First-principles data

PW91 gives cesium lead bromide (CsPbBr3) [No. 62] an E_form of -1.60 eV/atom.

MACE-MPA-0 (machine-learned potential) gives Hf5C2N3 [C2/m] an E_form of -1.57 eV/atom.

PBE+D3(BJ) predicts that HgMgSe2 [No. 186] (remark: doubtful: it includes the strain energy of another functional's geometry) has an E_form of -0.69 eV/atom.

LDA predicts that BaFCl [No. 129] has an E_form of -3.50 eV/atom.

SCAN predicts that Ce2AsO2 [No. 139] (remark: doubtful: it includes the strain energy of another functional's geometry) has an E_form of -3.01 eV/atom.

MACE-MPA-0 (machine-learned potential) gives fluorite-type iridium oxide an E_form of -0.57 eV/atom. When IrO2 (TiO2 type, P42/mnm) is measured, the formation enthalpy is -57.7 kcal/mol (298 K).

PBE+D3(BJ) gives AgAlCl2Br2 [No. 8] an E_form of -1.10 eV/atom.

PET-OMAD-S (machine-learned potential) predicts that BaCaAsI [No. 25] has an E_form of -1.16 eV/atom.